Calculated properties

Crystal, Space group, Method, Remark, Energy of mixing from AgHg2InS4 and AgHg2InSe4 in the I-42m structure [meV/atom]
monoclinic Ag1 Hg2 In1 S1 Se3, No. 8, DFT-PBEsol, -, 1.627
monoclinic Ag1 Hg2 In1 S3 Se1, No. 8, SCAN, doubtful: it includes the strain energy of another functional's geometry, 1.759